Computed values

TaZr3 in Pmmn was studied in r²SCAN, where its states at the Fermi level equals 0.86 per eV per atom.
Within r²SCAN, Ni4Sc3P4 in Immm is found to have a states at the Fermi level of 0.29 per eV per atom.
Within r²SCAN, NiB in P212121 is found to have a states at the Fermi level of 0.42 per eV per atom.
SnZn4Rh5 in P4/mmm was studied in r²SCAN, where its states at the Fermi level equals 0.30 per eV per atom.
Within r²SCAN, SnAu3La2 in Pmm2 is found to have a states at the Fermi level of 0.55 per eV per atom.
Cu9Ni3Sr in C2/m was studied in r²SCAN, where its states at the Fermi level equals 0.42 per eV per atom.
Cs4ThNp3Se8 in R-3m was studied in r2SCAN+rVV10, where its states at the Fermi level equals 0.34 per eV per atom.
Within r²SCAN, Zn4AuPt5 in P4/mmm is found to have a states at the Fermi level of 0.26 per eV per atom.
Within r²SCAN, Sr3CaAl8 in R3m is found to have a states at the Fermi level of 0.45 per eV per atom.
FeHfSi in P-62m was studied in r²SCAN, where its states at the Fermi level equals 0.36 per eV per atom.
Al2Pt9Mg in P4/mmm was studied in r²SCAN, where its states at the Fermi level equals 0.73 per eV per atom.
Within r²SCAN, Ni4Yb5Ge10 in P4/mbm is found to have a states at the Fermi level of 0.74 per eV per atom.
Within r²SCAN, Ga4As3N in P-43m is found to have a states at the Fermi level of 0.048 per eV per atom.
Within r2SCAN+rVV10, SnY8Ge3Te4 in R-3m is found to have a states at the Fermi level of 0.11 per eV per atom.
Ga2PdHf in Cmcm was studied in r²SCAN, where its states at the Fermi level equals 0.42 per eV per atom.
Within r²SCAN, LaMg16Al12 in R3m is found to have a states at the Fermi level of 0.30 per eV per atom.
Within r²SCAN, InRu2La5 in I4/mcm is found to have a states at the Fermi level of 0.98 per eV per atom.
Within r²SCAN, Sr2Zn3AlSi4 in P-4m2 is found to have a states at the Fermi level of 0.16 per eV per atom.
Within r²SCAN, ZnCoHf2 in P4/mmm is found to have a states at the Fermi level of 0.81 per eV per atom.
Within r²SCAN, Ga4CuPt3Ca2 in P-4m2 is found to have a states at the Fermi level of 0.46 per eV per atom.
Within r²SCAN, Zn2IrLa8 in C2/m is found to have a states at the Fermi level of 0.84 per eV per atom.
InRh2Si in Pmmn was studied in r²SCAN, where its states at the Fermi level equals 0.30 per eV per atom.
FePd8Ag2 in C2/m was studied in r²SCAN, where its states at the Fermi level equals 0.63 per eV per atom.
AuAg2Mn in I-4m2 was studied in r²SCAN, where its states at the Fermi level equals 0.33 per eV per atom.